* RuAl2 in I4/mmm, (100) surface, 9.5 Å film: GGA-PBE surface energy 2.4 J/m2
* Ge2NbSi2W(100) in C2/m, #12, film 4.1 angstroms in thickness: GGA-PBEsol surface energy 1.9 J/m2
* Al2CS(11-20) in P3m1, #156, film 6.9 angstroms in thickness: PET-MAD-S 1.6+D3(BJ) (machine-learned potential) surface energy 1.4 J/m2
* As2In4NP(010) in Cm, #8, film 8.3 angstroms in thickness: PET-OMat-S (machine-learned potential) surface energy 0.4 J/m2
* O7Sc2SiTi(010) in Cm, #8, film 8.7 angstroms in thickness: GGA-PBE (remark: doubtful: it includes the strain energy of another functional's geometry) surface energy 1.2 J/m2
* CdPbPt(100) in P4/nmm, #129, film 14.2 angstroms in thickness: PW91 (remark: doubtful: it includes the strain energy of another functional's geometry) surface energy 0.5 J/m2
* ordered InP0.5As0.5(110) in I-42d, #122, film 4.2 angstroms in thickness: LDA (remark: doubtful: it includes the strain energy of another functional's geometry) surface energy 0.6 J/m2
* InGaO3 in R-3, (0001) surface, 14.3 Å film: GGA-PBE surface energy 1.0 J/m2